When Zr6In3C2As in Cm is calculated with hybrid DFT (HSE06), the density of states within about 0.4 eV of the Fermi level is 0.355 states/eV per atom and the energy of mixing from Zr2InAs and Zr2InC in the R3m structure is 62.3 meV/atom.
We ran r2SCAN+D4 on monoclinic SrMgAg2Al2 in C2/m and found that its density of states within about 0.4 eV of the Fermi level is 0.366 states/eV per atom.
When rhombohedral MgCdPd3Si in R3m is calculated with hybrid DFT (HSE06), the density of states within about 0.4 eV of the Fermi level is 0.212 states/eV per atom and the highest zone-centre vibration of the computed cell is 419.5 cm⁻¹.
When orthorhombic MgCd3In2Bi2 in Fmmm is calculated with DFT (r2SCAN), the density of states within about 0.4 eV of the Fermi level is 0.389 states/eV per atom and the highest zone-centre vibration of the computed cell is 171.8 cm⁻¹.
When monoclinic InTaSe4 in P2/c (+2% uniaxial deformation along [100], cell otherwise fixed) is calculated with mBEEF, the density of states within about 0.4 eV of the Fermi level is 0.133 states/eV per atom.
When monoclinic TaGa in P21/m is calculated with DFT (r2SCAN), the density of states within about 0.4 eV of the Fermi level is 0.245 states/eV per atom.
We ran WC on cubic Ru4NiRh3P4 in P-43m (remark: doubtful) and found that its density of states within about 0.4 eV of the Fermi level is 0.748 states/eV per atom.
We ran SG4 on monoclinic InGa2N2Sb in Cm (remark: doubtful) and found that its density of states within about 0.4 eV of the Fermi level is 0.168 states/eV per atom.
We ran SCAN on tetragonal Ti3Ni2Ga in P4/mmm and found that its density of states within about 0.4 eV of the Fermi level is 0.966 states/eV per atom.
We ran PBEsol+SOC on tetragonal PrCo2B2 in I4/mmm and found that its density of states within about 0.4 eV of the Fermi level is 1.427 states/eV per atom, its largest spin moment on one atom is 1.722 μB and its largest orbital moment on one atom, in size is 1.525 μB.
We ran DFT (r2SCAN) on rhombohedral Ga6AlBi7 in R3m and found that its density of states within about 0.4 eV of the Fermi level is 0.083 states/eV per atom.
When cubic CoNi3Si8 in Pm-3m is calculated with hybrid DFT (HSE06), the density of states within about 0.4 eV of the Fermi level is 0.106 states/eV per atom.
We ran PBEsol+SOC on FeNiAs in P-62m (remark: not the ground state) and found that its density of states within about 0.4 eV of the Fermi level is 0.925 states/eV per atom, its largest spin moment on one atom is 2.258 μB and its largest orbital moment on one atom, in size is 0.068 μB.
When tetragonal Y8Ru2CoNi in P422 is calculated with r2SCAN+rVV10, the density of states within about 0.4 eV of the Fermi level is 0.999 states/eV per atom and the energy of mixing from Y4RuCo and Y4RuNi in the I422 structure is -1.233 meV/atom.
We ran DFT (LDA) on tetragonal ZrTi2N3 in P4/mmm and found that its density of states within about 0.4 eV of the Fermi level is 0.409 states/eV per atom.
We ran DFT (PBEsol) on monoclinic ZrReSn2S8 in C2/m and found that its density of states within about 0.4 eV of the Fermi level is 0.490 states/eV per atom.
We ran PBEsol+D3 on monoclinic In2Sb2Te5Se in Pm and found that its density of states within about 0.4 eV of the Fermi level is 0.235 states/eV per atom.
When orthorhombic TiNbWAl in Cmm2 is calculated with TM, the density of states within about 0.4 eV of the Fermi level is 0.575 states/eV per atom.
When tetragonal Fe4Al3GaGe4 in I4mm is calculated with LAK, the density of states within about 0.4 eV of the Fermi level is 0.511 states/eV per atom.
When orthorhombic CaPdCoP2 in F222 is calculated with BEEF-vdW, the density of states within about 0.4 eV of the Fermi level is 0.555 states/eV per atom, the spin polarisation near the Fermi level is -31.66 % and the largest spin moment on one atom is 1.101 μB.
When tetragonal ordered Hf5Zn0.5Cd0.5 in I4/mmm is calculated with HSEsol, the density of states within about 0.4 eV of the Fermi level is 0.808 states/eV per atom.
When triclinic TiNbSi4 in P-1 is calculated with AM05, the density of states within about 0.4 eV of the Fermi level is 0.433 states/eV per atom.
We ran rev-vdW-DF2 on ZrSc2Pt3Pd3In3 in Imm2 (+2% biaxial strain in the (100) plane) and found that its density of states within about 0.4 eV of the Fermi level is 0.539 states/eV per atom.
We ran DFT (PBEsol) on tetragonal Y4Cu2LiAgC2 in I4/mmm and found that its density of states within about 0.4 eV of the Fermi level is 0.740 states/eV per atom, its shear modulus (Hill average) is 42.70 GPa, its Young's modulus (Hill average) is 110.9 GPa, its highest zone-centre vibration of the computed cell is 718.2 cm⁻¹, its energy of mixing from Y2CuAgC and Y2CuLiC in the P4/mmm structure is -5.251 meV/atom and its Poisson's ratio (Hill average) is 0.299.